Crystal	Space group	System	Method	Remark	Result
In-Ga-O in the amorphous phase (In:Ga at. ratio 1:1)	-	In atom (bonded to 6 O at 2.10 to 2.32 Å), defect-free, quenched sample 2	HSE06 on r2SCAN geometries	such values missed their lab check, which had only other elements; a learned potential made the glass	C_Q(¹¹⁵In) 185 MHz
cubic AlSb	F4̄3m	1/2[11̄0](111) slip, in the shuffle set, under 3% compressive strain along the plane's normal, counting the work against that constant stress	r²SCAN	not checked against measurements	γ_usf with in-plane atomic positions held fixed and relaxation along the plane normal 999 mJ/m²; normalized displacement at the GSFE curve maximum, with atoms relaxed only normal to the fault plane 0.5; maximum restoring stress, relaxation along the plane normal only 7.90 GPa